Relaxed structures from a DFT study of Cl substituting for Al at the coincidence interface of Al-terminated θ-CuAl2(001) with Ta-terminated WC-type TaN(0001)

They can include metastable forms and reference structures, such as a clean host or a free molecule. Learned potentials proposed many of the starting structures, and made any amorphous part.

A periodic cell (Al61ClCu31N45Ta60), relaxed in r2SCAN with the first 48 atoms held:
198
Lattice="6.0007 6.0007 0 -12.0015 6.0007 0 -0.9272 -0.064 23.9931" pbc="T T T"
Cu -1.676 2.666 0.045
Cu 0.016 4.354 0.049
Al -8.408 5.082 0.227
Al -3.831 6.52 0.214
Al -1 6.489 0.239
Al 1.745 6.916 0.224
Al -7.107 9.763 0.186
Al -3.812 3.678 0.258
Al -6.543 7.135 0.324
Al -4.467 9.224 0.326
Al 0.644 2.031 0.43
Al 2.367 4.183 0.426
Al 4.484 6.301 0.42
Al -0.233 8.9 1.346
N -9.531 5.256 20.32
N -7.523 7.259 20.347
N -5.535 9.249 20.348
N -1.137 2.862 20.418
N -3.934 3.651 20.368
N -6.737 4.447 20.389
N 0.883 4.844 20.41
N -1.928 5.659 20.368
N -12.331 6.046 20.366
N -4.745 6.469 20.356
N 2.879 6.842 20.411
N 0.071 7.654 20.395
N -10.321 8.055 20.365
N -2.721 8.462 20.39
N -8.333 10.058 20.376
Ta -4.314 2.047 21.843
Ta -5.137 4.861 21.806
Ta -7.973 5.676 21.791
Ta -0.339 6.023 21.839
Ta -10.721 6.429 21.774
Ta -3.154 6.846 21.805
Ta -8.712 8.436 21.81
Ta -3.969 9.682 21.793
Ta -6.727 10.421 21.815
Ta -1.525 1.22 21.89
Ta 0.488 3.234 21.888
Ta -2.366 4.076 21.852
Ta 2.478 5.23 21.939
Ta -5.948 7.657 21.87
Ta -1.124 8.832 21.93
Cu -6.841 4.748 23.86
Cu -3.059 8.53 23.858
Cu -11.805 5.641 23.961
Cu -9.945 7.494 23.956
Cu -8.181 8.445 1.942
Cu -5.717 10.861 1.935
Cu -2.817 2.011 1.957
Cu -5.288 5.325 2.045
Cu 0.657 5.496 2.005
Cu -2.546 8.065 2.109
Al -1.31 3.996 2.447
Al -9.619 6.359 2.534
Al -0.504 1.195 2.975
Al 1.529 3.22 3.044
Al -4.515 3.21 3.319
Al -7.656 4.402 3.274
Al -3.222 6.031 3.326
Al -6.361 7.289 3.252
Al -4.416 9.218 3.312
Al -7.63 10.384 3.263
Al 2.54 6.187 3.371
Al -0.453 7.259 3.417
Cu -5.377 11.334 4.247
Cu -2.394 2.306 4.301
Cu -8.466 8.162 4.268
Cu 0.479 5.184 4.397
Cu -5.453 5.276 4.413
Cu -2.465 8.215 4.522
Al -6.411 9.317 5.362
Al -6.387 3.2 5.549
Al -3.369 4.294 5.466
Al 2.588 4.277 5.518
Al 4.551 6.283 5.503
Al -10.447 7.309 5.465
Al -0.338 3.179 5.611
Al -7.541 6.095 5.593
Al 1.493 7.249 5.616
Al -4.54 7.373 5.643
Al -1.498 6.163 5.742
Al -3.439 10.198 5.791
Cu -8.326 8.265 6.645
Cu -2.425 2.313 6.692
Cu -5.428 11.354 6.658
Cu -5.304 5.223 6.772
Cu 0.576 5.196 6.85
Cu -2.319 8.204 6.977
Cu -5.646 9.001 7.68
Al -7.582 10.591 7.81
Al -4.864 2.8 7.88
Al -0.367 1.347 8.024
Al 1.773 3.28 7.996
Al -7.305 4.24 7.985
Al -2.805 4.7 8.031
Al -9.364 6.342 8
Al 2.396 6.293 8.103
Al -6.624 6.832 8.159
Al -0.772 6.649 8.4
Al -3.939 7.154 8.451
Cu -0.501 3.861 8.697
Cu -3.516 9.649 8.728
Cu -2.611 2.377 8.983
Cu -8.129 8.482 9
Cu -5.348 11.26 9.009
Cu -5.152 4.97 9.135
Al 0.758 4.958 10.729
Al -5.612 9.289 10.683
Al -3.922 3.611 10.82
Al 3.645 4.092 10.778
Al -6.804 4.401 10.829
Al -9.537 5.117 10.777
Al -1.941 5.68 10.812
Al 2.762 6.902 10.815
Al -7.449 7.155 10.84
Al -0.004 7.653 10.841
Al -2.758 8.43 10.84
Al -0.527 0.054 10.862
Al -1.264 2.938 10.871
Al -4.748 6.52 10.922
Cl 1.626 2.036 11.368
Ta -1.563 1.25 13.123
Ta -4.358 2.049 13.114
Ta 0.434 3.263 13.127
Ta -2.362 4.076 13.126
Ta -5.144 4.845 13.145
Ta 2.451 5.253 13.093
Ta -7.946 5.637 13.083
Ta -0.353 6.047 13.14
Ta -10.761 6.41 13.13
Ta -3.137 6.849 13.133
Ta -5.936 7.658 13.103
Ta -8.734 8.446 13.134
Ta -1.144 8.842 13.124
Ta -3.956 9.63 13.123
Ta -6.744 10.421 13.113
N -1.157 2.86 14.587
N -3.954 3.654 14.595
N -6.752 4.452 14.587
N 0.854 4.855 14.583
N -9.553 5.25 14.571
N -1.947 5.661 14.607
N -12.357 6.05 14.578
N -4.75 6.457 14.592
N 2.841 6.854 14.589
N -7.548 7.253 14.57
N 0.046 7.657 14.596
N -10.359 8.055 14.58
N -2.746 8.456 14.592
N -5.557 9.255 14.591
N -8.358 10.055 14.576
Ta -1.547 1.252 16.032
Ta -4.343 2.049 16.035
Ta 0.455 3.252 16.032
Ta -2.343 4.05 16.038
Ta -5.143 4.85 16.03
Ta 2.456 5.251 16.03
Ta -7.944 5.65 16.013
Ta -0.341 6.052 16.04
Ta -10.748 6.451 16.019
Ta -3.141 6.851 16.034
Ta -5.944 7.65 16.021
Ta -8.746 8.451 16.02
Ta -1.141 8.851 16.034
Ta -3.943 9.65 16.02
Ta -6.747 10.452 16.023
N -1.142 2.852 17.493
N -3.941 3.65 17.488
N -6.742 4.45 17.48
N 0.862 4.852 17.495
N -9.542 5.254 17.463
N -1.938 5.653 17.49
N -12.349 6.056 17.475
N -4.743 6.455 17.479
N 2.859 6.851 17.493
N -7.543 7.254 17.467
N 0.061 7.654 17.494
N -10.346 8.059 17.472
N -2.737 8.454 17.483
N -5.544 9.254 17.47
N -8.347 10.057 17.478
Ta -4.334 2.047 18.948
Ta -2.333 4.05 18.944
Ta -5.135 4.849 18.931
Ta -7.933 5.649 18.913
Ta -0.329 6.051 18.949
Ta -10.737 6.454 18.912
Ta -3.131 6.853 18.932
Ta -5.934 7.652 18.923
Ta -8.735 8.453 18.922
Ta -3.931 9.65 18.916
Ta -6.737 10.452 18.924
Ta -1.535 1.252 18.955
Ta 0.465 3.251 18.954
Ta 2.467 5.251 18.957
Ta -1.132 8.851 18.953

A periodic cell (Al61ClCu31N45Ta60), relaxed in r2SCAN with the first 48 atoms held:
198
Lattice="6.0007 6.0007 0 -12.0015 6.0007 0 -0.9272 -0.064 23.9931" pbc="T T T"
Cu -1.676 2.666 0.045
Cu 0.016 4.354 0.049
Al -8.408 5.082 0.227
Al -3.831 6.52 0.214
Al -1 6.489 0.239
Al 1.745 6.916 0.224
Al -7.107 9.763 0.186
Al -3.812 3.678 0.258
Al -6.543 7.135 0.324
Al -4.467 9.224 0.326
Al 0.644 2.031 0.43
Al 2.367 4.183 0.426
Al 4.484 6.301 0.42
Al -0.233 8.9 1.346
N -9.531 5.256 20.32
N -7.523 7.259 20.347
N -5.535 9.249 20.348
N -1.137 2.862 20.418
N -3.934 3.651 20.368
N -6.737 4.447 20.389
N 0.883 4.844 20.41
N -1.928 5.659 20.368
N -12.331 6.046 20.366
N -4.745 6.469 20.356
N 2.879 6.842 20.411
N 0.071 7.654 20.395
N -10.321 8.055 20.365
N -2.721 8.462 20.39
N -8.333 10.058 20.376
Ta -4.314 2.047 21.843
Ta -5.137 4.861 21.806
Ta -7.973 5.676 21.791
Ta -0.339 6.023 21.839
Ta -10.721 6.429 21.774
Ta -3.154 6.846 21.805
Ta -8.712 8.436 21.81
Ta -3.969 9.682 21.793
Ta -6.727 10.421 21.815
Ta -1.525 1.22 21.89
Ta 0.488 3.234 21.888
Ta -2.366 4.076 21.852
Ta 2.478 5.23 21.939
Ta -5.948 7.657 21.87
Ta -1.124 8.832 21.93
Cu -6.841 4.748 23.86
Cu -3.059 8.53 23.858
Cu -11.805 5.641 23.961
Cu -9.945 7.494 23.956
Cu -8.226 8.427 1.933
Cu -5.785 10.898 1.946
Cu -2.856 2.012 1.971
Cu 0.556 5.528 1.99
Cu -5.377 5.312 2.064
Cu -2.663 8.067 2.102
Al -1.389 3.988 2.465
Al -9.713 6.322 2.546
Al -0.604 1.184 3.013
Al 1.417 3.205 2.964
Al 4.246 4.376 3.223
Al -4.63 3.157 3.347
Al -7.791 4.327 3.257
Al -6.526 7.219 3.285
Al -4.593 9.178 3.312
Al -3.346 5.997 3.351
Al 2.408 6.173 3.363
Al -0.595 7.257 3.424
Cu -8.685 8.083 4.233
Cu 0.298 5.116 4.348
Cu -5.573 11.257 4.311
Cu -2.574 2.236 4.352
Cu -5.633 5.21 4.427
Cu -2.651 8.17 4.517
Al -6.674 9.236 5.336
Al 2.366 4.149 5.426
Al -3.574 4.232 5.499
Al 4.348 6.192 5.5
Al -10.662 7.202 5.508
Al -0.547 3.106 5.607
Al -7.749 6.023 5.559
Al 1.294 7.187 5.614
Al -4.762 7.315 5.61
Al -0.631 9.144 5.593
Al -1.691 6.102 5.729
Al -3.64 10.167 5.791
Cu -2.628 2.24 6.743
Cu -8.567 8.111 6.655
Cu -5.587 5.139 6.798
Cu 0.378 5.111 6.793
Cu -5.697 11.21 6.779
Cu -2.622 8.127 6.982
Cu -6.129 8.829 7.647
Al 3.886 4.449 7.652
Al -5.026 2.793 7.813
Al 1.38 3.037 7.879
Al -3.06 4.795 8.025
Al -9.79 6.24 8.096
Al -0.768 1.134 8.171
Al -7.022 6.637 8.217
Al -7.527 3.923 8.272
Al 1.974 6.286 8.276
Al -0.922 6.651 8.342
Cu -0.871 3.718 8.438
Al -4.379 7.211 8.38
Cu -3.975 9.754 8.644
Cu -2.891 2.38 9.049
Cu -5.312 4.937 9.147
Cu -8.581 8.35 9.057
Cu -6.203 10.822 9.111
Al 0.897 4.747 10.676
Al -1.906 5.664 10.727
Al -2.828 8.512 10.741
Al -1.176 2.887 10.814
Al -3.83 3.766 10.817
Al -9.639 5.244 10.806
Al 2.978 6.803 10.836
Al -10.287 8.078 10.81
Al -5.484 9.194 10.811
Al -8.226 10.099 10.764
Al -0.319 0.238 10.943
Al -6.904 4.554 10.875
Al -4.74 6.506 10.9
Al -7.522 7.226 10.899
Cl 0.137 7.715 11.347
Ta -1.504 1.275 13.146
Ta -4.284 2.074 13.144
Ta 0.499 3.252 13.098
Ta -2.29 4.074 13.109
Ta -5.112 4.871 13.137
Ta 2.5 5.25 13.081
Ta -7.939 5.671 13.12
Ta -0.297 6.042 13.103
Ta -10.699 6.466 13.12
Ta -3.109 6.863 13.096
Ta -5.919 7.664 13.114
Ta -8.707 8.473 13.142
Ta -1.132 8.873 13.114
Ta -3.921 9.666 13.135
Ta -6.701 10.461 13.134
N -1.117 2.878 14.595
N -3.913 3.67 14.586
N -6.729 4.468 14.58
N 0.887 4.862 14.568
N -9.529 5.27 14.596
N -1.907 5.675 14.573
N -12.32 6.07 14.592
N -4.721 6.471 14.586
N 2.88 6.867 14.585
N -7.523 7.269 14.591
N 0.083 7.67 14.58
N -10.322 8.078 14.589
N -2.722 8.466 14.579
N -5.527 9.27 14.59
N -8.318 10.074 14.59
Ta -1.52 1.265 16.039
Ta -4.317 2.061 16.034
Ta 0.481 3.266 16.031
Ta -2.315 4.063 16.031
Ta -5.118 4.859 16.025
Ta 2.481 5.264 16.027
Ta -7.921 5.66 16.025
Ta -0.314 6.062 16.024
Ta -10.723 6.465 16.027
Ta -3.116 6.86 16.02
Ta -5.919 7.66 16.025
Ta -8.721 8.465 16.027
Ta -1.118 8.86 16.026
Ta -3.921 9.66 16.024
Ta -6.722 10.466 16.028
N -1.124 2.864 17.493
N -3.923 3.659 17.485
N -6.724 4.455 17.478
N 0.878 4.862 17.491
N -9.526 5.261 17.468
N -1.92 5.662 17.481
N -12.332 6.065 17.48
N -4.723 6.46 17.474
N 2.876 6.86 17.494
N -7.524 7.262 17.472
N 0.077 7.66 17.484
N -10.329 8.068 17.479
N -2.719 8.459 17.477
N -5.527 9.261 17.473
N -8.331 10.068 17.481
Ta -4.325 2.051 18.947
Ta -2.324 4.055 18.942
Ta -5.125 4.852 18.93
Ta -7.923 5.652 18.916
Ta -0.321 6.055 18.944
Ta -10.728 6.458 18.915
Ta -3.122 6.856 18.928
Ta -5.925 7.655 18.924
Ta -8.726 8.458 18.925
Ta -3.922 9.653 18.917
Ta -6.727 10.456 18.927
Ta -1.526 1.257 18.957
Ta 0.474 3.257 18.954
Ta 2.475 5.256 18.957
Ta -1.123 8.853 18.951

A periodic cell (Al61ClCu31N45Ta60), relaxed in r2SCAN with the first 48 atoms held:
198
Lattice="6.0007 6.0007 0 -12.0015 6.0007 0 -0.9272 -0.064 23.9931" pbc="T T T"
Cu -1.676 2.666 0.045
Cu 0.016 4.354 0.049
Al -8.408 5.082 0.227
Al -3.831 6.52 0.214
Al -1 6.489 0.239
Al 1.745 6.916 0.224
Al -7.107 9.763 0.186
Al -3.812 3.678 0.258
Al -6.543 7.135 0.324
Al -4.467 9.224 0.326
Al 0.644 2.031 0.43
Al 2.367 4.183 0.426
Al 4.484 6.301 0.42
Al -0.233 8.9 1.346
N -9.531 5.256 20.32
N -7.523 7.259 20.347
N -5.535 9.249 20.348
N -1.137 2.862 20.418
N -3.934 3.651 20.368
N -6.737 4.447 20.389
N 0.883 4.844 20.41
N -1.928 5.659 20.368
N -12.331 6.046 20.366
N -4.745 6.469 20.356
N 2.879 6.842 20.411
N 0.071 7.654 20.395
N -10.321 8.055 20.365
N -2.721 8.462 20.39
N -8.333 10.058 20.376
Ta -4.314 2.047 21.843
Ta -5.137 4.861 21.806
Ta -7.973 5.676 21.791
Ta -0.339 6.023 21.839
Ta -10.721 6.429 21.774
Ta -3.154 6.846 21.805
Ta -8.712 8.436 21.81
Ta -3.969 9.682 21.793
Ta -6.727 10.421 21.815
Ta -1.525 1.22 21.89
Ta 0.488 3.234 21.888
Ta -2.366 4.076 21.852
Ta 2.478 5.23 21.939
Ta -5.948 7.657 21.87
Ta -1.124 8.832 21.93
Cu -6.841 4.748 23.86
Cu -3.059 8.53 23.858
Cu -11.805 5.641 23.961
Cu -9.945 7.494 23.956
Cu -8.232 8.427 1.932
Cu -5.767 10.886 1.948
Cu -2.833 1.989 1.964
Cu 0.615 5.502 1.991
Cu -5.313 5.287 2.053
Cu -2.616 8.014 2.081
Al -1.329 3.95 2.437
Al -9.687 6.308 2.535
Al -0.567 1.141 3.006
Al 1.45 3.175 2.985
Al -7.761 4.332 3.25
Al -6.508 7.2 3.221
Al -4.571 3.147 3.339
Al -3.23 5.896 3.298
Al -4.553 9.158 3.269
Al -7.685 10.315 3.275
Al 2.49 6.136 3.351
Al -0.531 7.217 3.401
Cu -8.643 8.067 4.245
Cu -2.5 2.238 4.326
Cu -5.512 11.217 4.321
Cu 0.382 5.107 4.365
Cu -5.559 5.168 4.411
Cu -2.582 8.139 4.47
Al -4.678 7.25 5.296
Al 2.446 4.115 5.44
Al -6.642 9.168 5.422
Al -7.617 6.071 5.515
Al 4.42 6.15 5.502
Al -10.623 7.173 5.524
Al -0.522 9.073 5.521
Al -0.49 3.123 5.609
Al -3.529 4.218 5.582
Al 1.394 7.154 5.592
Al -1.605 6.065 5.747
Al -3.501 10.206 5.71
Cu -2.536 2.179 6.705
Cu -8.541 8.035 6.699
Cu -5.689 5.007 6.817
Cu 0.502 5.114 6.811
Cu -5.614 11.076 6.758
Cu -2.431 8.172 6.9
Cl -4.535 7.37 7.645
Al -4.8 2.805 7.744
Al 3.928 4.44 7.712
Al 1.42 3.056 7.877
Cu -6.363 8.763 7.936
Al -0.702 1.135 8.093
Al -2.997 4.806 8.188
Al -7.376 6.206 8.319
Al 2.122 6.305 8.27
Al -10.083 6.409 8.253
Al -0.78 6.621 8.349
Al -1.277 9.406 8.542
Cu -0.714 3.924 8.625
Cu -3.677 10.012 8.663
Cu -2.673 2.389 9.012
Cu -8.574 8.305 9.094
Cu -6.05 10.861 9.103
Cu -5.314 4.77 9.172
Al 3.754 4.144 10.735
Al 0.82 4.879 10.75
Al 1.704 2.115 10.824
Al -3.896 3.628 10.84
Al -9.597 5.295 10.849
Al -1.901 5.674 10.781
Al 0.012 7.686 10.827
Al -2.749 8.501 10.833
Al -5.426 9.208 10.799
Al -0.335 0.261 10.931
Al -1.162 2.908 10.857
Al -4.677 6.44 10.854
Al 2.793 6.913 10.862
Al -7.409 7.211 10.874
Al -6.83 4.484 10.956
Ta -1.536 1.272 13.14
Ta -4.349 2.059 13.119
Ta 0.489 3.263 13.104
Ta -2.327 4.071 13.113
Ta 2.484 5.26 13.088
Ta -7.924 5.669 13.119
Ta -0.322 6.05 13.117
Ta -10.696 6.473 13.121
Ta -3.111 6.856 13.126
Ta -5.908 7.662 13.116
Ta -8.695 8.473 13.121
Ta -1.137 8.848 13.144
Ta -3.912 9.659 13.147
Ta -6.695 10.465 13.104
Ta -5.123 4.851 13.153
N -1.129 2.874 14.589
N -3.932 3.661 14.595
N -6.734 4.464 14.6
N 0.878 4.863 14.578
N -9.53 5.275 14.594
N -1.93 5.669 14.593
N -12.328 6.073 14.58
N -4.726 6.466 14.593
N 2.863 6.865 14.588
N -7.522 7.271 14.587
N 0.064 7.661 14.597
N -10.32 8.082 14.581
N -2.732 8.459 14.604
N -5.527 9.27 14.587
N -8.325 10.077 14.575
Ta -1.526 1.262 16.033
Ta -4.327 2.056 16.035
Ta 0.476 3.264 16.028
Ta -2.326 4.058 16.033
Ta -5.126 4.856 16.033
Ta 2.475 5.262 16.027
Ta -7.924 5.662 16.026
Ta -0.324 6.057 16.034
Ta -10.727 6.468 16.022
Ta -3.125 6.857 16.034
Ta -5.924 7.662 16.025
Ta -8.723 8.467 16.02
Ta -1.126 8.857 16.04
Ta -3.925 9.662 16.027
Ta -6.726 10.467 16.018
N -1.129 2.86 17.492
N -3.928 3.655 17.488
N -6.73 4.455 17.485
N 0.874 4.859 17.492
N -9.53 5.262 17.469
N -1.926 5.657 17.488
N -12.335 6.065 17.476
N -4.73 6.46 17.481
N 2.872 6.858 17.494
N -7.528 7.263 17.472
N 0.072 7.657 17.493
N -10.332 8.068 17.475
N -2.725 8.459 17.485
N -5.531 9.262 17.472
N -8.332 10.067 17.477
Ta -4.327 2.049 18.948
Ta -2.326 4.053 18.943
Ta -5.128 4.851 18.933
Ta -7.926 5.653 18.917
Ta -0.323 6.053 18.947
Ta -10.73 6.459 18.913
Ta -3.125 6.855 18.933
Ta -5.927 7.655 18.925
Ta -8.727 8.459 18.923
Ta -3.925 9.654 18.918
Ta -6.729 10.457 18.924
Ta -1.528 1.256 18.955
Ta 0.472 3.256 18.953
Ta 2.474 5.255 18.956
Ta -1.125 8.853 18.955

A slab (Al61ClCu31N45Ta60), relaxed in r2SCAN with the first 48 atoms held:
198
Lattice="6.0007 6.0007 0 -12.0015 6.0007 0 0 0 35.52" pbc="T T F"
N 1.68 2.054 13.746
N -9.531 5.256 13.701
N -1.928 5.659 13.749
N 5.671 6.046 13.747
N -4.745 6.469 13.737
N -7.523 7.259 13.728
N -5.535 9.249 13.729
N -1.137 2.862 13.8
N -3.934 3.651 13.75
N 3.668 4.057 13.757
N -6.737 4.447 13.77
N 0.883 4.844 13.791
N 2.879 6.842 13.792
N 0.071 7.654 13.776
N -2.721 8.462 13.771
Ta -2.366 4.076 15.233
Ta -5.137 4.861 15.187
Ta -7.973 5.676 15.172
Ta -0.339 6.023 15.22
Ta -10.721 6.429 15.155
Ta -3.154 6.846 15.186
Ta 1.687 8.048 15.224
Ta -8.712 8.436 15.191
Ta -3.969 9.682 15.174
Ta -6.727 10.421 15.196
Ta -1.525 1.22 15.271
Ta 0.488 3.234 15.269
Ta 2.478 5.23 15.32
Ta -5.948 7.657 15.251
Ta -1.124 8.832 15.311
Cu -6.841 4.748 17.242
Cu -3.059 8.53 17.239
Cu -9.945 7.494 17.337
Cu -5.804 11.642 17.342
Cu -2.603 2.602 17.419
Cu -0.912 4.29 17.423
Al -4.739 3.614 17.632
Al -9.335 5.018 17.601
Al -1.927 6.425 17.613
Al -4.758 6.456 17.589
Al 0.818 6.852 17.598
Al -8.035 9.699 17.561
Al -7.471 7.071 17.698
Al -5.394 9.16 17.7
Al -0.283 1.967 17.804
Al 1.44 4.119 17.8
Al 3.557 6.237 17.795
Al -1.16 8.836 18.72
Ta -1.534 1.257 6.513
Ta 0.467 3.257 6.513
Ta -2.331 4.054 6.514
Ta -5.13 4.853 6.507
Ta 2.467 5.257 6.514
Ta -7.932 5.655 6.5
Ta -0.331 6.055 6.515
Ta -10.735 6.457 6.503
Ta -3.13 6.854 6.507
Ta -5.932 7.655 6.5
Ta 1.669 8.055 6.515
Ta -8.734 8.458 6.504
Ta -1.129 8.854 6.508
Ta -3.931 9.655 6.5
Ta -6.734 10.458 6.504
N 1.665 2.059 7.98
N -1.133 2.856 7.989
N -3.932 3.654 7.987
N 3.665 4.058 7.981
N -6.732 4.454 7.979
N 0.868 4.856 7.99
N -9.534 5.257 7.973
N -1.931 5.655 7.987
N 5.665 6.058 7.98
N -4.732 6.455 7.978
N 2.867 6.856 7.99
N -7.534 7.257 7.973
N 0.069 7.655 7.988
N -2.731 8.455 7.979
N -5.534 9.258 7.973
Ta -1.528 1.251 9.416
Ta 0.472 3.252 9.415
Ta -2.326 4.049 9.414
Ta -5.126 4.849 9.405
Ta 2.473 5.251 9.417
Ta -7.927 5.65 9.396
Ta -0.326 6.05 9.416
Ta -10.729 6.452 9.398
Ta -3.126 6.85 9.405
Ta -5.927 7.65 9.397
Ta 1.674 8.05 9.416
Ta -8.729 8.452 9.401
Ta -1.125 8.849 9.409
Ta -3.927 9.65 9.396
Ta -6.729 10.452 9.401
N -9.531 5.253 10.846
N 1.668 2.058 10.859
N -1.131 2.853 10.879
N -3.93 3.651 10.87
N 3.667 4.057 10.863
N -6.73 4.449 10.861
N 0.871 4.853 10.88
N -1.928 5.653 10.87
N 5.666 6.056 10.86
N -4.731 6.454 10.858
N 2.87 6.853 10.88
N -7.53 7.255 10.851
N 0.07 7.653 10.875
N -2.726 8.453 10.861
N -5.532 9.254 10.851
Ta -1.529 1.252 12.337
Ta 0.471 3.251 12.336
Ta -2.327 4.05 12.325
Ta -5.129 4.849 12.31
Ta 2.473 5.251 12.34
Ta -7.926 5.649 12.295
Ta -0.324 6.051 12.329
Ta -10.73 6.453 12.293
Ta -3.126 6.852 12.31
Ta -5.928 7.651 12.303
Ta 1.673 8.048 12.329
Ta -8.728 8.453 12.305
Ta -1.126 8.85 12.333
Ta -3.925 9.65 12.295
Ta -6.73 10.452 12.306
Cu -3.777 1.947 19.33
Cu -9.16 8.403 19.328
Cu -6.72 10.837 19.311
Cu -6.291 5.277 19.43
Cu -0.322 5.463 19.369
Cu -3.546 8.003 19.474
Al -2.268 3.928 19.83
Al -10.608 6.288 19.884
Al -1.473 1.144 20.355
Al 0.541 3.177 20.398
Al -7.384 7.212 20.648
Al -2.667 10.311 20.623
Al -5.485 3.163 20.7
Al 3.434 4.265 20.722
Al -4.226 5.939 20.701
Al 1.563 6.105 20.741
Al -5.452 9.161 20.658
Al -1.458 7.229 20.789
Cu -3.408 2.209 21.668
Cu -0.519 5.14 21.745
Cu -9.498 8.066 21.656
Cu -6.385 11.243 21.65
Cu -6.475 5.18 21.781
Cu -3.501 8.158 21.892
Al 0.444 1.284 22.831
Al -1.454 3.181 22.945
Al -4.369 4.188 22.937
Al 1.551 4.174 22.883
Al 3.52 6.136 22.871
Al -7.393 9.152 22.895
Al -8.554 6.036 22.975
Al -2.511 6.112 23.045
Al -5.518 7.218 23.044
Al 0.438 7.213 23.011
Al -1.482 9.124 22.985
Al -4.487 10.129 23.101
Cu -3.48 2.122 24.036
Cu -9.483 8.142 24.059
Cu -6.497 11.306 24.083
Cu -6.42 5.135 24.155
Cu -0.46 5.195 24.232
Cu -3.626 8.119 24.483
Al -10.373 6.089 25.131
Cu -5.938 9.148 25.058
Al -1.41 1.318 25.229
Al 0.545 3.119 25.172
Al 3.57 4.15 25.217
Al -4.137 5.659 25.162
Al -7.455 7.176 25.245
Al -5.506 3.068 25.265
Al 1.65 6.019 25.265
Al -2.323 10.147 25.326
Cu -2.301 3.934 25.394
Al -1.521 7.202 25.356
Cu -3.548 2.004 26.421
Cu -6.217 5.22 26.616
Cu -9.381 8.025 26.626
Cu -6.216 11.377 26.623
Al -0.546 5.102 26.819
Al -5.128 7.497 26.763
Cu -4.231 9.761 26.823
Al 1.931 4.18 27.438
Al 0.158 1.852 27.512
Al -7.13 9.309 27.48
Al 3.787 6.185 27.607
Al -3.118 5.682 27.682
Al -2.095 3.176 27.926
Al -4.873 3.521 27.865
Al -10.053 5.931 27.859
Al -7.942 4.167 27.997
Al -7.549 6.825 27.988
Al -1.111 7.584 28.029
Al 1.272 6.677 28.063
Al -3.576 8.197 28.776
Cl -4.279 8.333 30.778
